DFT results

Crystal, System, Theory, Remark, Result
amorphous oxide of In and Ga in the atomic ratio 1:5, "Ga atom (bonded to 4 O at 1.80 to 1.86 Å), defect-free quenched configuration #4", DFT-r2SCAN, such values missed their lab check; a learned potential made the glass, ⁷¹Ga quadrupolar coupling constant C_Q -20.1 MHz; asymmetry parameter of the nuclear quadrupole interaction 0.38
amorphous oxide of Ga and Zn in the atomic ratio 1:2, "Ga atom (bonded to 4 O; 3.41 Å from the defect) at an O vacancy holding two H (charge 0; as two H on metals; the missing O was bonded to 1 Ga and 3 Zn; nearest metals Ga at 1.8 Å, Zn at 2.1 Å, Zn at 2.2 Å, Zn at 3.1 Å and Zn at 3.2 Å)", LAK on r²SCAN geometries, such values missed their lab check; a learned potential made the glass; includes a lasting rearrangement of the glass, ⁷¹Ga quadrupolar coupling constant C_Q 16.2 MHz
amorphous 1:1:4 indium-gallium-zinc oxide, "Ga atom (bonded to 4 O; 3.71 Å from the defect) at interstitial H (charge +1; as a hydroxyl; nearest metals Zn at 2.4 Å, Zn at 2.4 Å, Zn at 2.4 Å, Zn at 2.6 Å and In at 2.7 Å)", LAK on r²SCAN geometries, such values missed their lab check; a learned potential made the glass; includes a lasting rearrangement of the glass, ⁷¹Ga quadrupolar coupling constant C_Q -13.2 MHz
amorphous In-Ga oxide (In:Ga = 1:2), "Ga atom (bonded to 6 O; to 4 O without the defect; 3.02 Å from the defect) at an O vacancy holding two H (charge +2; as one H on metal and a hydroxyl; the missing O was bonded to 2 In and 1 Ga; nearest metals Ga at 1.9 Å, In at 2.3 Å, In at 2.4 Å, In at 3.4 Å and Ga at 3.5 Å)", HSE06 on r²SCAN geometries, "such values missed their lab check; a learned potential made the glass; includes a lasting rearrangement of the glass; the sign means little, as η is near 1", ⁷¹Ga quadrupolar coupling constant C_Q -11.3 MHz
amorphous Ga2O3, "Ga atom (bonded to 5 O; 2.64 Å from the defect) (the lower in coupling of 2 such) at an O vacancy holding two H (charge +2; as one H on metal and a hydroxyl; the missing O was bonded to 3 Ga; nearest metals Ga at 1.7 Å, Ga at 2.1 Å, Ga at 2.9 Å, Ga at 3.3 Å and Ga at 3.4 Å)", LAK on r²SCAN geometries, such values missed their lab check; a learned potential made the glass, ⁷¹Ga quadrupolar coupling constant C_Q -24.0 MHz
amorphous oxide of Ga and Zn in the atomic ratio 2:1, "Ga atom (bonded to 4 O at 1.82 to 1.87 Å), defect-free quenched configuration #8", DFT-r2SCAN, such values missed their lab check; a learned potential made the glass, ⁷¹Ga quadrupolar coupling constant C_Q -14.5 MHz; asymmetry parameter of the nuclear quadrupole interaction 0.66
amorphous oxide of In and Ga in the atomic ratio 1:1, "Ga atom (bonded to 4 O at 1.81 to 1.87 Å), defect-free quenched configuration #8", DFT-r2SCAN, such values missed their lab check; a learned potential made the glass, ⁷¹Ga quadrupolar coupling constant C_Q 23.8 MHz; asymmetry parameter of the nuclear quadrupole interaction 0.35
amorphous oxide of Ga and Zn in the atomic ratio 1:1, "Ga atom (bonded to 5 O; to 4 O without the defect; 2.64 Å from the defect) at interstitial H (charge -1; as a hydroxyl; nearest metals Zn at 2.5 Å, Ga at 2.6 Å, Ga at 2.6 Å, Zn at 2.7 Å and Zn at 2.9 Å)", HSE06 on r²SCAN geometries, such values missed their lab check; a learned potential made the glass; metals trap two of the electrons, ⁷¹Ga quadrupolar coupling constant C_Q -9.9 MHz
amorphous 1:2:1 indium-gallium-zinc oxide, "Ga atom (bonded to 4 O; 3.98 Å from the defect) at interstitial H (charge -1; as H on metal; nearest metals Ga at 1.6 Å, In at 2.1 Å, Zn at 2.9 Å, Zn at 3.4 Å and Zn at 3.4 Å)", LAK on r²SCAN geometries, such values missed their lab check; a learned potential made the glass; usually not the lowest form at this charge; includes a lasting rearrangement of the glass, ⁷¹Ga quadrupolar coupling constant C_Q 13.7 MHz
amorphous 5:1:3 indium-gallium-zinc oxide, "Ga atom (bonded to 4 O; 3.74 Å from the defect) at an O vacancy (charge 0; the missing O was bonded to 4 In; nearest metals In at 1.8 Å, In at 1.9 Å, In at 1.9 Å, In at 3.6 Å and In at 3.7 Å)", LAK on r²SCAN geometries, such values missed their lab check; a learned potential made the glass, ⁷¹Ga quadrupolar coupling constant C_Q -15.7 MHz
amorphous 3:2:1 indium-gallium-zinc oxide, "Ga atom (with a share of the trapped electrons; neighbours O at 1.88, 1.91 and 1.93 Å; nearest metal In at 2.96 Å; 1.59 Å from the defect) at an O vacancy (charge 0; the missing O was bonded to 3 In and 1 Ga; nearest metals Ga at 1.6 Å, In at 2.0 Å, In at 2.6 Å, In at 2.6 Å and In at 3.6 Å)", HSE06 on r²SCAN geometries, "such values missed their lab check; a learned potential made the glass; the sign means little, as η is near 1", ⁷¹Ga quadrupolar coupling constant C_Q 16.6 MHz; asymmetry parameter of the nuclear quadrupole interaction 0.98
amorphous oxide of Ga and Zn in the atomic ratio 5:1, "Ga atom (bonded to 5 O; 2.73 Å from the defect) at interstitial H (charge -1; as a hydroxyl; nearest metals Ga at 2.4 Å, Ga at 2.6 Å, Ga at 2.7 Å, Zn at 3.0 Å and Ga at 3.2 Å)", HSE06 on r²SCAN geometries, such values missed their lab check; a learned potential made the glass; metals trap two of the electrons, ⁷¹Ga quadrupolar coupling constant C_Q 10.4 MHz
amorphous In-Ga-Zn oxide (In:Ga:Zn = 1:4:1), "Ga atom (bonded to 5 O; 3.22 Å from the defect) at interstitial H (charge -1; as H on metal; nearest metals Ga at 1.8 Å, In at 1.9 Å, Ga at 2.2 Å, Ga at 3.2 Å and Ga at 3.3 Å)", LAK on r²SCAN geometries, such values missed their lab check; a learned potential made the glass; usually not the lowest form at this charge; includes a lasting rearrangement of the glass, ⁷¹Ga quadrupolar coupling constant C_Q -15.0 MHz
amorphous 2:3:1 indium-gallium-zinc oxide, "Ga atom (bonded to 5 O; 3.75 Å from the defect) at an O vacancy holding two H (charge 0; as two H on metals; the missing O was bonded to 1 In and 2 Ga; nearest metals Ga at 1.8 Å, In at 2.2 Å, Ga at 2.4 Å, Ga at 3.4 Å and Ga at 3.8 Å)", LAK on r²SCAN geometries, such values missed their lab check; a learned potential made the glass, ⁷¹Ga quadrupolar coupling constant C_Q -10.5 MHz
amorphous 1:3:2 indium-gallium-zinc oxide, "Ga atom (bonded to 4 O at 1.80 to 1.89 Å), defect-free quenched configuration #8", DFT-r2SCAN, such values missed their lab check; a learned potential made the glass, ⁷¹Ga quadrupolar coupling constant C_Q -16.2 MHz; asymmetry parameter of the nuclear quadrupole interaction 0.25
amorphous 1:3:6 indium-gallium-zinc oxide, "Ga atom (bonded to 4 O at 1.85 to 1.91 Å), defect-free quenched configuration #6", DFT-r2SCAN, such values missed their lab check; a learned potential made the glass, ⁷¹Ga quadrupolar coupling constant C_Q 27.9 MHz; asymmetry parameter of the nuclear quadrupole interaction 0.37
amorphous In-Ga-Zn oxide (In:Ga:Zn = 10:1:1), "Ga atom (bonded to 4 O; to 5 O without the defect; 2.19 Å from the defect) at an O vacancy with one H 3.3 Å away (charge -1; as H on metal; the missing O was bonded to 2 Ga and 1 Zn; the metals nearest to the vacant site are Ga at 1.6 Å, In at 2.0 Å, Ga at 2.2 Å, Zn at 3.3 Å and In at 3.7 Å)", HSE06 on r²SCAN geometries, "such values missed their lab check; a learned potential made the glass; it may ionize in a larger cell; metals trap two of the electrons, and in HSE06 such forms are almost never as stable as charge +1; includes a lasting rearrangement of the glass", ⁷¹Ga quadrupolar coupling constant C_Q -28.1 MHz
amorphous In-Ga-Zn oxide (In:Ga:Zn = 2:2:1), "Ga atom (bonded to 4 O; 3.81 Å from the defect) at interstitial H (charge +1; as a hydroxyl; nearest metals In at 2.7 Å, Zn at 2.9 Å, In at 3.0 Å, Zn at 3.0 Å and In at 3.0 Å)", DFT-r2SCAN, "such values missed their lab check; a learned potential made the glass; includes a lasting rearrangement of the glass; the sign means little, as η is near 1", ⁷¹Ga quadrupolar coupling constant C_Q 15.9 MHz; asymmetry parameter of the nuclear quadrupole interaction 0.90
amorphous 3:1:1 indium-gallium-zinc oxide, "Ga atom (bonded to 4 O at 1.85 to 1.86 Å), defect-free quenched configuration #7", HSE06 on r²SCAN geometries, such values missed their lab check; a learned potential made the glass, ⁷¹Ga quadrupolar coupling constant C_Q -14.3 MHz